Q: What does r2SCAN give for Ca5AuZn4 [P4/mmm]?
A: The Au 5d PDOS per atom integrated over occupied states is 9.9, the band center ε_5d − E_F of occupied Au states is -4.71 eV, the Zn 3d PDOS per atom integrated over occupied states is 10 and the band center ε_3d − E_F of occupied Zn states is -7.16 eV.